Computed values

Formula, Space group, Method, Remark, Heat of formation [eV per atom]
O₂SSe₅Si₄, C2, DFT-PBEsol, -, -1.0
AlTi₂, Cmcm, DFT-PBEsol, -, -0.3
RuCuAl2, Fm-3m, optB88-vdW, -, -0.4
ordered HfSe₁.₇₅S₀.₂₅, Cm, DFT (LDA), doubtful: it includes the strain energy of another functional's geometry, -1.4
HfVO4, I41md, DFT-HSE06, -, -3.0
AgAl₆Au₃Sr₂, P-6m2, DFT-r2SCAN, -, -0.5
GeNiTi, P4/nmm, DFT-PBEsol, -, -0.7
CaMgP₄Si₂, I-4, DFT-r2SCAN, -, -0.6
Al₂MoTi₂, C2/m, AM05, -, -0.3
Hf₂O₈Sr₂Zr, C2/m, rVV10, doubtful: it includes the strain energy of another functional's geometry, -3.6
GaMg₆Zn, Pm-3, r2SCAN+D3(BJ), -, 0.0
Cu3Zn2Al, Cmmm, RPA@r2SCAN, -, -0.2
AsFLaPd, P4/nmm, DFT-r2SCAN, -, -2.2
Cd₂HfO₄, C2/m, rSCAN, doubtful: it includes the strain energy of another functional's geometry, -2.3
Cu₂LiS₄Sb, I-42m, SevenNet-0 (machine-learned potential), -, -0.4
MoTa₂, P-3m1, DFT-r2SCAN, -, -0.1